Computed values

Q: What does RS-DDH give for hexagonal YHBrI (P6$_{3}$mc, No. 186) ([0001] axis strained uniaxially by -2%)?
A: The computed smallest valence-to-conduction band gap at the same k-point is 4.755 eV.

Q: What does HSE06+D3(BJ) give for monoclinic ScSbSe$_{3}$ (P2$_{1}$/m, No. 11)?
A: The computed smallest valence-to-conduction band gap at the same k-point is 1.298 eV and the directionally averaged hole effective mass (harmonic mean) is 0.479 m₀.

Q: What does GGA-PBEsol give for monoclinic Zr$_{4}$Fe$_{2}$Pd$_{2}$Bi$_{3}$Sb (C2, No. 5)?
A: The computed smallest valence-to-conduction band gap at the same k-point is 0.975 eV.

Q: What does DD-r2SCANH give for MgCdTe2 (R3m)?
A: The computed smallest valence-to-conduction band gap at the same k-point is 2.547 eV.

Task: estimate the HSE06+D3(BJ) result for monoclinic Hf$_{2}$SnSSe$_{5}$ (Cm, No. 8) ([010] axis strained uniaxially by +2%).
Answer: computed smallest valence-to-conduction band gap at the same k-point 0.811 eV, strain-induced change in total energy 3.177 meV atom⁻¹ and longitudinal stress in uniaxial tension (+) or compression (−) 2.104 GPa

Task: estimate the HSE12 result for rhombohedral indium gallium aluminum antimonide (In$_{2}$GaAl$_{2}$Sb$_{5}$) (R3m, No. 160) (at p = 0.5 GPa).
Answer: computed smallest valence-to-conduction band gap at the same k-point 0.860 eV

Q: What does HSE give for Ba2OTe (P4/nmm) (on the lattice of Sr2OTe)?
A: The computed smallest valence-to-conduction band gap at the same k-point is 2.288 eV.
Experiment gives unstrained Ba2OTe (P4/nmm) an optical gap of 3.0 eV (approximate value).

Task: estimate the GGA-PBEsol result for PbSnS3 (C2/m).
Answer: computed smallest valence-to-conduction band gap at the same k-point 0.318 eV
In the lab, PbSnS3 (orthorhombic, Pnma) shows a band gap of 1.05 eV.

Task: estimate the mTASK result for tetragonal potassium sodium vanadium oxide (K$_{2}$NaVO$_{8}$) (I-42m, No. 121).
Answer: computed smallest valence-to-conduction band gap at the same k-point 2.297 eV

Q: What does BLYP give for orthorhombic Mg$_{2}$SnO$_{4}$ (magnesium orthostannate) (Cmc2$_{1}$, No. 36) (at p = 5 GPa)?
A: The computed smallest valence-to-conduction band gap at the same k-point is 2.578 eV.

Task: estimate the HSE06+D3(BJ) result for rhombohedral GaS (gallium(II) sulfide) (R3m, No. 160).
Answer: computed smallest valence-to-conduction band gap at the same k-point 2.782 eV
Measurements on GaS (phase not stated) find a smallest direct gap of 3.05 eV (single crystal, 77 K).

Q: What does r²SCAN give for orthorhombic Ba$_{4}$BiAsO$_{8}$ (Cmmm, No. 65) ([100] axis strained uniaxially by +0.75%)?
A: The computed smallest valence-to-conduction band gap at the same k-point is 2.295 eV.